Simulation summary

r²SCAN gives yttrium titanium fluoride (YTiF7) [P2_1/c, monoclinic] an elastic constant C46 of -21.4 GPa.

r²SCAN gives Cs2KAsO4 [P2_1/m, monoclinic] a non-SOC r2SCAN band gap of 4.44 eV.

r²SCAN gives the 119Sn Mössbauer spectrum of Sn3AsP2 [I4/mmm] a ⟨δ⟩ relative to CaSnO3 or SnO2 of 2.47 mm/s.

r²SCAN gives strontium copper germanide (SrCu4Ge2) [Cmmm, orthorhombic] an average Bader volume per Sr atom of 18.0 Å³, an average Bader volume per Cu atom of 14.2 Å³ and an average Bader volume per Ge atom of 20.8 Å³.